Computed values

alpha-quartz silicon dioxide, (C_{O} + K_{i}) complex, charge +1, spin 1, about C1 symmetry, nucleus: Si with 3 O at 1.59 to 1.63 Å and 1 C at 1.82 Å, 1.82 Å from the atom with the most spin | HSE06 (remark: the isotropic part lacks core polarization) | ²⁹Si principal hyperfine coupling constant (smallest in magnitude): 28.4 MHz | ²⁹Si principal hyperfine coupling constant (intermediate in magnitude): 30.0 MHz | ²⁹Si A-tensor eigenvalue of greatest magnitude: 33.9 MHz
free-standing (110) film of 10 cation layers cut from zinc blende (F-43m) GaN, 2×2 slab supercell, top and bottom each binding 3 H2O per 57 Å² cell, (hkl) in the 4.5 × 4.5 × 4.5 Å setting | r2SCAN+rVV10 (remark: not checked against measurements) | surface stress along the 6.37 Å cell edge (tensile positive): 2.41 N/m | surface stress perpendicular to the 6.37 Å cell edge (tensile positive): 0.00 N/m | surface shear stress magnitude along the 6.37 Å cell vector: 0.11 N/m
elementary step Al(CH3)2Cl* → Al(CH3)2* + Cl* on NiAl(110) (Al/Ni termination, CH2CHCH2 precoverage 3.2 nm⁻²), slab area 0.94 × 10⁻¹⁴ cm² per cell | harmonic transition-state theory on r2SCAN+rVV10//rev-vdW-DF2 (remark: the same calculation in rev-vdW-DF2 missed its lab check on clean surfaces' barriers; the saddle has no imaginary mode on a rigid slab; may be too fast, as any rise to the separated fragments isn't counted) | log10 k_f(200 °C) in s⁻¹: 6.9 | log10 k_f(300 °C) in s⁻¹: 7.9 | log10 k_f(400 °C) in s⁻¹: 8.6 | log10 of the reactive sticking probability at 300 °C, assuming no blocking by the layer: -0.1
amorphous In-Ga-Zn oxide (In:Ga:Zn = 2:3:1), O atom (bonded to 1 Ga and 2 Zn; 2.84 Å from the defect) at an O vacancy holding two H (charge 0; as two H on metals; the missing O was bonded to 1 In and 2 Ga; nearest metals In at 1.9 Å, Ga at 2.0 Å, Ga at 2.5 Å, Ga at 3.2 Å and Ga at 3.6 Å) | r2SCAN (remark: not checked against measurements; a learned potential made the glass; includes a lasting rearrangement of the glass; with the core hole its sign may differ) | initial-state contribution to the O 1s binding energy shift from the average over O atoms in the defect-free film: -0.69 eV | defect-induced initial-state shift in the O 1s binding energy of the same atom: 0.13 eV
am-In2O3, O atom (neighbours In at 2.08 Å (which has 5 O), In at 2.13 Å (5 O), In at 2.15 Å (6 O), In at 2.46 Å (6 O); 3.92 Å from the defect) at interstitial H (charge -1; as H on metal; nearest metals In at 2.1 Å, In at 2.2 Å, In at 2.4 Å, In at 2.5 Å and In at 3.2 Å) | r2SCAN (remark: not checked against measurements; a learned potential made the glass; usually not the lowest form at this charge; includes a lasting rearrangement of the glass; without the cell's charged background, about 0.2 eV higher per unit of positive charge; with the core hole its sign may differ) | initial-state contribution to the O 1s binding energy shift from the average over O atoms in the defect-free film: -0.24 eV | defect-induced initial-state shift in the O 1s binding energy of the same atom: -0.47 eV
baddeleyite-type hafnia, (La_{Hf} + Zr_{Hf}) complex, charge state +2, total spin 3/2, approximate point group C1 | PBEsol on HSE06 geometries | total net spin on hafnium atoms: -0.07 electrons | total net spin on lanthanum atoms: 0.05 electrons | total net spin on oxygen atoms: 3.04 electrons | total net spin on zirconium atoms: -0.02 electrons
clean Si(111)-(2×2) with adatoms, reaction PH2C(CH3)3(g) → PHC(CH3)3* + H* (dissociative adsorption; PHC(CH3)3 goes to the Si rest atom and H to the Si adatom) at an adatom and the nearest rest atom (bare Si and bare Si), slab model with a 1.54 nm² lateral cell | RPBE//r2SCAN+rVV10 (remark: not checked against measurements; the path was followed in a higher electronic state; the surface has already gained unpaired spins) | reactant adsorption energy (negative if bound): -0.15 eV
a-GaZnO (Ga:Zn = 5:1), H atom (neighbours Ga at 1.66 Å (which has 3 O), Ga at 1.73 Å (3 O); nearest O at 2.72 and 2.73 Å) at an O vacancy holding one H (charge +1; as H on metal; the missing O was bonded to 3 Ga; nearest metals Ga at 1.6 Å, Ga at 1.9 Å, Ga at 3.0 Å, Ga at 3.2 Å and Ga at 3.6 Å) | LAK on r2SCAN geometries (remark: such values missed their lab check, which had only other elements; a learned potential made the glass; includes a lasting rearrangement of the glass) | quadrupolar coupling C_Q(²H): 0.100 MHz | asymmetry η_Q of the quadrupole coupling tensor: 0.10
cubic STO [#221], Au_{Ti} center | G₀W₀@r2SCAN + r2SCAN relaxation energies (remark: spin-orbit coupling matters here, and is left out; less sure for a partly filled d or f shell; the host's gap is unsure; not converged with the cell's size; not checked against measurements) | (−/3−) charge transition level above the VBM: 2.30 eV
4H-silicon carbide, Pd_{Si} center, 4H polytype, charge -1, spin 3/2, on the hexagonal site of Si, about C3v symmetry, nucleus: C with 4 Si at 1.87 to 1.90 Å, 4.79 Å from the atom with the most spin, mean of 3 alike | PBEsol on HSE06 geometries | ¹³C Fermi contact term a: 3.94 MHz | b(¹³C) (where A∥ = a + 2b): 0.72 MHz | Voronoi spin population of the atom: 0.020 electrons
aqueous-phase scission of the tungsten–oxygen bond in WO2(OH)-OWO2OH (a molecular model for WO3) by the Cl⁻ ion, plus 3 explicit H2O, etchant conc. 1 M, route beginning with attachment of the incoming group to the metal | ωB97M-V/C-PCM//B3LYP-D4 (remark: this method missed its lab check; includes the metal's uptake of water; the metal may hold too few waters; forms with a further bridge, which can be much lower, were left out) | ΔG_RC relative to isolated reactants (T = 25 °C): -68.3 kJ/mol | free energy of the W–Cl bond-forming transition state TS1 relative to the isolated reactants at 25 °C: -77.0 kJ/mol | Gibbs free energy of the intermediate (bond intact, new non-water ligand on the metal) relative to the separated reactants at 25 °C: -94.1 kJ/mol | Gibbs energy ΔG of the post-reactive complex relative to the reactants at infinite separation (25 °C): -37.7 kJ/mol
2H-MoS2 [P63/mmc], Cl on S's site next to Ti on Mo's site, 2H polytype, at the measured lattice, charge -1, atom: Mo with 5 S at 2.38 to 2.40 Å and 1 Cl at 2.47 Å, 2.5 Å from the defect | PBEsol ΔSCF on r2SCAN geometries (remark: such values missed their lab check, which had only other elements) | Mo 3d XPS chemical shift relative to the defect-free host: -0.37 eV
aqueous-phase [SrBr(H2O)6]+, pentagonal bipyramid, 2S+1 = 1 | B3LYP-D4/C-PCM with no outer waters | Sr–Br bond length: 3.031 angstrom | r_min(Sr–O_water): 2.580 angstrom | d_max(Sr–OH2): 2.612 angstrom
Ru(tmm)(CO)3 adsorbed on Ru(0001) precovered with 7.5 CO per nm², 1.59 nm² cell, tmm: trimethylenemethane | RPBE//rev-vdW-DF2 (remark: the same calculation in rev-vdW-DF2 missed its lab check on clean surfaces; an adsorbed state may be short-lived) | ΔΔE_ads vs. clean surface (positive = weaker binding): 2.46 eV
amorphous InGaZnO4 of low density (5.53 g/cm³), O atom (bonded to 2 In and 1 Zn; 3.71 Å from the defect) at interstitial H (charge +1; as a hydroxyl; nearest metals In at 2.7 Å, In at 2.8 Å, In at 3.0 Å, Ga at 3.2 Å and Ga at 3.3 Å) | LAK on r2SCAN geometries (remark: such values missed their lab check; a learned potential made the glass; includes a lasting rearrangement of the glass) | C_Q (e²qQ/h) of ¹⁷O: 4.92 MHz
baddeleyite (zirconium dioxide), (Nb_{Zr} + Y_{Zr}) complex, charge 0, atom: Nb with 7 O at 1.89 to 2.27 Å, part of the defect | HSE06 ΔSCF on r2SCAN geometries (remark: such values missed their lab check, which had only other elements) | Nb 3d core-level shift with respect to Nb_Zr in the +1 charge state: -0.27 eV